DFT results

Calculations on In3Ga2AlN3As3 (space group Cm) with HSE06 yield a density of states N(E) averaged over approximately E$_F$ ± 0.4 eV of 0.086 states/eV per atom.
Calculations on a neutral Cs vacancy (12-fold site) in Cs2CO3 (space group P21/c) (24-atom cell) with PBEsol (remark: doubtful) yield a net spin magnetization integrated over the cell of 1 Bohr magnetons.
With HSEsol, we obtain for the (100) Ti$_5$Au$_2$Al surface (space group I4/mmm) (8.0 Å slab) a density of states N(E) averaged over approximately E$_F$ ± 0.2 eV of 0.572 states/eV per atom.
With PBEsol, we obtain for the (100) Ba$_2$Ag$_3$Se$_2$S$_2$ surface (space group I4/mmm) (4.8 Å slab) a mean nearest-neighbor separation of 2.673 angstrom, a separation of the film's two opposite outermost atomic planes of 7.275 angstrom and a closest atom–atom distance of 2.414 angstrom.
With PBEsol, we obtain for the (010) TiRh$_6$Al$_5$ surface (space group Cmmm) (6.3 Å slab) a surface energy γ of 2.04 J/m2.
Calculations on WAlN2 (space group P3m1) with optB88-vdW yield a density of states N(E) averaged over approximately E$_F$ ± 0.2 eV of 0.250 states/eV per atom.
Calculations on a Cr atom occupying a Cu lattice site ($\mathrm{Cr_{Cu}}$) in delafossite LaCuO$_2$ (1 out of 8) with r²SCAN (remark: doubtful: differences from other cells or methods may come from unequal k-meshes, smearings or other settings) yield a largest on-site spin moment of 3.365 Bohr magnetons.
With SCAN, we obtain for Pt substituting for Al in B2 PdAl (space group Pm-3m) (12.5% Pt) a density of states N(E) averaged over approximately E$_F$ ± 0.4 eV of 0.344 states/eV per atom.
With PBEsol, we obtain for the (100) YNiGe$_3$ surface (space group Cmmm) (6.1 Å slab) a surface energy γ of 1.34 J/m2.
With r2SCAN+SOC, we obtain for the (100) surface of Ga5N2P2As (space group Imm2) (5.5 Å film) (remark: doubtful: it includes the strain energy of another functional's geometry) a surface energy γ of 1.02 J/m2.
With vdW-DF3-opt2, we obtain for the (110) surface of TaMoNiAl (space group F-43m) (4.3 Å film) a calculated band gap of 0.00 eV.
With r2SCAN+SOC, we obtain for the (100) surface of Hf2Zr3C5 (space group C2/m) (19.0 Å film) a work function of 3.58 eV.
With r2SCAN+rVV10, we obtain for K$_3$Sb$_2$ (space group C2/c) a calculated band gap of 0.00 eV.
With vdW-DF-cx, we obtain for a two-dimensional (2D) nanosheet of Hf$_2$TaS$_4$Se$_2$ (space group C2/m) (4-layer slab) a density of states N(E) averaged over approximately E$_F$ ± 0.2 eV of 0.341 states/eV per atom.
Calculations on the (110) MgC$_2$ surface (space group P4$_2$/mnm) (11.1 Å slab) with LDA yield an EA of 4.17 eV.
Calculations on the (101) SrGa$_6$ surface (space group P4/nbm) (7.2 Å slab) with HSE06 (remark: doubtful: the cells may differ in a second way, such as a distortion that only some of them made, so their differences needn't come from the stated change) yield a work function of 3.79 eV.